Calculated properties

Sr2MgIrGa2 (Ibam)
functional: r2SCAN meta-GGA
calculated band gap with spin-orbit coupling: 0.00 eV

ScMoAl2 (Immm)
functional: r2SCAN meta-GGA
plasma frequency: 3.75 eV
rms Fermi velocity: 5.63 ×10⁵ m/s
resistivity times mean free path: 20.8 ×10⁻¹⁶ Ω m²
lowest plasma frequency: 3.56 eV
highest plasma frequency: 3.93 eV
resistivity times mean free path along best axis: 18.9 ×10⁻¹⁶ Ω m²

Zr2Ni3AgAl2 (P3m1)
functional: r2SCAN meta-GGA
interband ε2 (3 eV): 17
interband ε2 (5 eV): 8.9

Sr2GdCu2RuO8 (P4/mmm)
functional: r2SCAN meta-GGA
elastic constant (C11): 324 GPa
elastic constant (C12): 129 GPa
elastic constant (C13): 77.8 GPa
elastic constant (C33): 193 GPa
elastic constant (C44): 51.5 GPa
elastic constant (C66): 102 GPa